DFT results

- m-HfO2, S(O)–Sr(Hf) center, charge -2, on the O site with 3 Hf at 2.04 to 2.14 Å, atom: S with 4 Hf at 2.39 to 3.17 Å, 7 O at 2.64 to 2.98 Å and 1 Sr at 2.77 Å, part of the defect: HSE06 ΔSCF on r²SCAN geometries (remark: such values missed their lab check, which had only other elements) core-level S 2p binding-energy shift (relative to S on O's site at charge 0) -0.64 eV